DFT results

hydroxylated α-cristobalite SiO₂(101) (4.9 OH/nm², single silanols), etch step (*NH)(*O)2SiF + HF(g) + HF(g) → (*NH)(*O)SiF2 + *OH + HF(g) (HF breaking the Si-O back bond, with a second HF as the proton's relay; NH in place of one of the site's O neighbours), 1.63 nm² cell by HSE06-D3(BJ)//r²SCAN+rVV10 with a CCSD(T) cluster correction (remark: not checked against measurements) → pre-reaction coadsorption energy of the two molecules (negative values indicate binding) -1.17 eV, reaction energy from separated reactants to separated products 0.26 eV, reaction energy ΔE_r (free reactants to adsorbed products, desorption excluded) -0.20 eV